Computed values

CCHC adsorbed on Ru(0001) with a precoverage of 3.9 CO nm⁻², 1.02 nm² cell by rev-vdW-DF2 (remark: this method missed its lab check on clean surfaces) -> formation energy (against CH4(g) and H2(g)) 3.29 eV, change in adsorption energy from the clean surface (positive if weaker) 0.03 eV